DFT results

Task: estimate the rigid-ion Morse (force field) result for ordered Mg₀.₂₅Zn₀.₇₅O in R3m (ε_biax = -1% in the (10-10) plane).
Answer: total energy per atom referenced to zero strain 1.272 meV per atom and average of the two in-plane principal stresses (tension taken as positive) -1.715 GPa

Q: What does PBE give for WO3 in Pm-3m (-1% uniaxial strain along [110])?
A: The total energy per atom referenced to zero strain is 1.018 meV per atom and the stress along the uniaxial loading direction (positive for tension) is -2.351 GPa.

Task: estimate the Tersoff (force field) result for ordered Ge₀.₁₂₅Si₀.₈₇₅ in Pm (+3% [010]/[100] shear strain).
Answer: total energy per atom referenced to zero strain 2.668 meV per atom and tangential stress 1.399 GPa

Task: estimate the PET-MAD-S 1.6 (machine-learned potential) result for ordered AlP₀.₆As₀.₄ in R3m (ε_biax = +3% in the (0001) plane).
Answer: total energy per atom referenced to zero strain 19.58 meV per atom and average of the two in-plane principal stresses (tension taken as positive) 4.649 GPa

Q: What does PBEsol give for AgInAsCl in P3m1 (ε_biax = -2% in the (0001) plane)?
A: The total energy per atom referenced to zero strain is 5.719 meV per atom and the average of the two in-plane principal stresses (tension taken as positive) is -1.707 GPa.

Task: estimate the MEAM (force field) result for Mg₇Li in P-6m2 (ε_biax = -1% in the (0001) plane).
Answer: total energy per atom referenced to zero strain 0.981 meV per atom and average of the two in-plane principal stresses (tension taken as positive) -0.707 GPa

Task: estimate the PBE result for ordered Al₀.₇₅In₀.₂₅As in P-43m (-1% uniaxial deformation along [110]).
Answer: total energy per atom referenced to zero strain 0.754 meV per atom and stress along the uniaxial loading direction (positive for tension) -0.961 GPa

Q: What does MACE-MPA-0 (machine-learned potential) give for Pb₂HfNbO₆ in P4/mmm (+1% uniaxial deformation along [001])?
A: The total energy per atom referenced to zero strain is 0.949 meV per atom and the stress along the uniaxial loading direction (positive for tension) is 2.131 GPa.

Task: estimate the PET-OMAD-S (machine-learned potential) result for TaMoGeSi3 in Amm2 (+1.5% biaxial strain in the (001) plane, other dimensions held).
Answer: total energy per atom referenced to zero strain 8.090 meV per atom and average of the two in-plane principal stresses (tension taken as positive) 5.878 GPa

Task: estimate the PBEsol result for TlScS₂ in P6₃/mmc (ε_biax = -1% in the (0001) plane).
Answer: total energy per atom referenced to zero strain 1.530 meV per atom and average of the two in-plane principal stresses (tension taken as positive) -1.123 GPa

Task: estimate the PET-OMAD-S (machine-learned potential) result for TiNbAlC in P-6m2 (ε_biax = +0.8% in the (0001) plane).
Answer: total energy per atom referenced to zero strain 1.668 meV per atom and average of the two in-plane principal stresses (tension taken as positive) 2.366 GPa

Task: estimate the SevenNet-l3i5 (machine-learned potential) result for ordered Zr₀.₄Ti₀.₆N in C2/m (-2.4% uniaxial deformation along [001]).
Answer: total energy per atom referenced to zero strain 5.658 meV per atom and stress along the uniaxial loading direction (positive for tension) -6.957 GPa

Q: What does PET-OMat-S (machine-learned potential) give for PbSi2 in C2/m (-0.8% biaxial strain in the (001) plane)?
A: The total energy per atom referenced to zero strain is 0.956 meV per atom and the average of the two in-plane principal stresses (tension taken as positive) is -0.742 GPa.

Task: estimate the PET-OMat-S (machine-learned potential) result for Pb₃STe₂ in I4/mmm (ε_biax = +1.6% in the (001) plane).
Answer: total energy per atom referenced to zero strain 5.282 meV per atom and average of the two in-plane principal stresses (tension taken as positive) 1.536 GPa

Task: estimate the Stillinger-Weber (force field) result for CdZnSSe in Pmm2 (+3.6% axial strain along [010] at fixed cross-section).
Answer: total energy per atom referenced to zero strain 11.31 meV per atom and stress along the uniaxial loading direction (positive for tension) 4.159 GPa

Task: estimate the PBE result for ordered Ba₀.₅Ca₀.₅Sb₂ in Pm (+1.6% biaxial strain in (001), no Poisson relaxation).
Answer: total energy per atom referenced to zero strain 3.695 meV per atom and average of the two in-plane principal stresses (tension taken as positive) 1.127 GPa

Task: estimate the LDA result for GeSi2N4 in Pm (+1% uniaxial strain along [010]).
Answer: total energy per atom referenced to zero strain 1.306 meV per atom and stress along the uniaxial loading direction (positive for tension) 4.358 GPa

Task: estimate the PET-OMat-S+D3(BJ) (machine-learned potential) result for tantalum(V) oxide in Pmm2 (+3.6% biaxial strain in (001), no Poisson relaxation).
Answer: total energy per atom referenced to zero strain 45.31 meV per atom and average of the two in-plane principal stresses (tension taken as positive) 15.14 GPa

Q: What does PBEsol give for Na₄H₃F in Pm-3m (-1% uniaxial deformation along [110])?
A: The total energy per atom referenced to zero strain is 0.256 meV per atom and the stress along the uniaxial loading direction (positive for tension) is -0.557 GPa.

Task: estimate the GFN1-xTB (tight binding) result for alpha-Si3N4 in P31c (+1.8% shear strain between [0001] and [1-100]).
Answer: total energy per atom referenced to zero strain 0.949 meV per atom and tangential stress 1.479 GPa

Q: What does PBEsol give for wurtzite magnesium telluride (+4.5% biaxial strain in (10-10), no Poisson relaxation)?
A: The total energy per atom referenced to zero strain is 31.20 meV per atom and the average of the two in-plane principal stresses (tension taken as positive) is 3.069 GPa.

Q: What does MACE-MPA-0+D3(BJ) (machine-learned potential) give for a two-dimensional (2D) nanosheet of Ge₂SiP₃ (isotropic in-plane strain of +1.5%)?
A: The total energy per atom referenced to zero strain is 4.454 meV per atom and the average in-plane stress (tensile positive) is 1.484 N/m.

Q: What does PBE give for SiO2 in P6222 (+2% biaxial strain in the (0001) plane) (remark: doubtful)?
A: The total energy per atom referenced to zero strain is 4.877 meV per atom.

Task: estimate the GFN1-xTB (tight binding) result for alpha-Ti in P63/mmc (+1.5% uniaxial strain along [0001]).
Answer: total energy per atom referenced to zero strain 2.862 meV per atom and stress along the uniaxial loading direction (positive for tension) 2.393 GPa

Task: estimate the Stillinger-Weber (force field) result for wurtzite cadmium selenide (ε_biax = +0.75% in the (0001) plane).
Answer: total energy per atom referenced to zero strain 1.080 meV per atom and average of the two in-plane principal stresses (tension taken as positive) 0.829 GPa

Task: estimate the PET-OMat-S (machine-learned potential) result for MoCo in R-3m (ε_biax = -0.75% in the (0001) plane).
Answer: total energy per atom referenced to zero strain 2.039 meV per atom and average of the two in-plane principal stresses (tension taken as positive) -3.371 GPa

Task: estimate the PET-OMAD-S (machine-learned potential) result for ordered Ge₀.₄Si₀.₆ in R-3m (ε_biax = +4.5% in the (11-20) plane).
Answer: total energy per atom referenced to zero strain 41.54 meV per atom and average of the two in-plane principal stresses (tension taken as positive) 6.602 GPa

Q: What does PBEsol give for ordered Sn₀.₅Ge₀.₅ in Pmma (-0.8% uniaxial deformation along [100])?
A: The total energy per atom referenced to zero strain is 0.508 meV per atom and the stress along the uniaxial loading direction (positive for tension) is -0.516 GPa.

Q: What does LDA give for ordered Zr₀.₅Ti₀.₅S₂ in P-3m1 (ε_biax = -2.4% in the (0001) plane)?
A: The total energy per atom referenced to zero strain is 12.59 meV per atom and the average of the two in-plane principal stresses (tension taken as positive) is -4.664 GPa.

Q: What does PBEsol give for CaGa2S4 in Cccm (+1.5% uniaxial strain along [100], other dimensions held)?
A: The total energy per atom referenced to zero strain is 1.760 meV per atom and the stress along the uniaxial loading direction (positive for tension) is 1.944 GPa.

Task: estimate the Stillinger-Weber (force field) result for Cd₄Zn₂Se₃Te₃ in Cm (-3.6% uniaxial deformation along [010]).
Answer: total energy per atom referenced to zero strain 7.247 meV per atom and stress along the uniaxial loading direction (positive for tension) -2.289 GPa

Q: What does PBE give for Ga₄Al₄N₅P₃ in Pm (-1.5% uniaxial deformation along [001])?
A: The total energy per atom referenced to zero strain is 2.049 meV per atom and the stress along the uniaxial loading direction (positive for tension) is -3.030 GPa.